DFT results

| Crystal | Space group | System | Method | Remark | Result |
|---|---|---|---|---|---|
| 4H-SiC | - | substitutional Zn impurity at the Si site, 4H, hexagonal silicon site, -2 charge state, electron-phonon scattering neglected, isotropic average | r²SCAN + T-matrix and Boltzmann transport | this method missed its lab check on dopants that give free carriers; the defect's scattering is probably a little low | lattice thermal conductivity κ_L (300 K, 1e17 defects/cm³) 427 W/m-K; κ_ph (T = 300 K, n_def = 1 × 10¹⁸ cm⁻³) 412 W/m-K; phonon contribution to the thermal conductivity at 300 K with 1 × 10¹⁹ defects per cm³ 342 W/m-K; lattice thermal conductivity at 300 K for a defect concentration of 1 × 10²⁰ cm⁻³ 203 W/m-K; lattice thermal conductivity at 300 K for a defect concentration of 1 × 10²¹ cm⁻³ 92.2 W/m-K |
| Ru2Al3 | I4/mmm | vacancy on the Ru sublattice | RPBE | the same calculation in r2SCAN missed its lab check on diffusion in compounds; uses lower magnetic states in which it wasn't relaxed | defect formation energy (effective), E_f^eff, for the on-stoichiometry crystal at 300 °C 1.87 eV |
| Cd at the Σ9 symmetric tilt grain boundary with [1-10] tilt axis and (221) habit plane in fcc Al | - | A = 0.96 nm² per solute | r2SCAN | only its sign was checked against measurements | Δ(2γ_int) per solute atom in the Rice-Wang model, solute at its most stable site on either fracture surface (negative = embrittling) -0.59 eV; change in work of separation per unit area (solute at its most stable site on either fracture surface) -0.10 J/m2 |
| Σ39 (111) twist grain boundary in fcc Cu | - | - | PBEsol | the same calculation in r2SCAN missed its lab check | grain boundary formation energy 0.424 J/m2 |
| Si(OSiH3)2F–OSiH3 + H2O (aqueous Si–O cleavage, SiO2 cluster model) | - | +3 explicit H2O, pure H2O, associative | DLPNO-CCSD(T)/CBS//B3LYP-D4 plus ωB97M-V/SMD solvation | this method missed its lab check | Gibbs free energy of the fourth transition state (Si-O bond cleavage) relative to the separated reactants at 25 °C 63.6 kJ mol⁻¹; ΔG of the product complex vs. separated reactants (25 °C) 36.6 kJ mol⁻¹ |
| otherwise H-covered Si(001)-2×1 | - | band of the bend of SiH bonded to Ge and two Si (2 modes per cell) at the reacting site after the step Si2H6(g) → Si2H5* + H* (at the two atoms of one dimer (bare Si and bare Ge)), 2.4 nm² cell | PBEsol | not checked against measurements; the product may have lower forms | out-of-plane IR intensity per cell 0.7 km/mol |
| amorphous In-Zn mixed oxide with a molar In-to-Zn ratio of 1:5 | - | O atom (bonded to 2 In and 2 Zn; 3.42 Å from the defect) at an O vacancy (charge 0; the missing O was bonded to 3 In; nearest metals In at 1.8 Å, In at 1.9 Å, In at 2.3 Å, Zn at 3.1 Å and Zn at 3.2 Å) | HSE06 on r²SCAN geometries | such values missed their lab check; a learned potential made the glass | oxygen-17 quadrupolar coupling C_Q 3.69 MHz |
| amorphous In-Zn mixed oxide with a molar In-to-Zn ratio of 5:1 | - | O atom (bonded to 3 In and 1 Zn; 2.65 Å from the defect) at interstitial H (charge -1; as H on metal; nearest metals In at 1.9 Å, In at 1.9 Å, Zn at 2.8 Å, Zn at 2.9 Å and In at 3.1 Å) | LAK on r²SCAN geometries | such values missed their lab check; a learned potential made the glass; usually not the lowest form at this charge; includes a lasting rearrangement of the glass | oxygen-17 quadrupolar coupling C_Q -1.70 MHz |
| the reaction Ir(EtCp)(chd)* → Ir(EtCp)* + chd* on Ir(111) | - | chd: 1,3-cyclohexadiene | rev-vdW-DF2 | this method puts whole depositions too far uphill | reaction energy with each species adsorbed separately -3.08 eV |
| pristine NiAl(110) | - | C atom (bonded to 3 H and N; C-N 1.45 Å; one of 2 alike) of intact adsorbed Ti(NMe2)4, at a coverage of 1.08/nm² | RPBE ΔSCF on r²SCAN+rVV10 geometries | its lab check passed, but had no case like this; the hole is probably overscreened in this small cell; a charge-transfer final state, so the main line may lie higher | C 1s BE (vs. E_F, one-point calibration to experiment) 286.37 eV |
| pristine TiN(100) | - | O atom (bonded to C; one of 2 alike) of intact adsorbed CoCp(CO)2, at a coverage of 0.86/nm² | PBEsol ΔSCF on r²SCAN+rVV10 geometries | its lab check passed, but had no case like this; partly dissociated, with a bond stretched by over 18% | O 1s BE (vs. E_F, one-point calibration to experiment) 532.26 eV |
| a-InGaZnO4 (cooling rate 270 K/ps) | - | Zn atom (bonded to 4 O at 1.93 to 2.00 Å), sample 4, generated by quenching, no defect introduced | r²SCAN with semicore states | such values missed their lab check; a learned potential made the glass | ⁶⁷Zn quadrupolar coupling constant C_Q 34.1 MHz |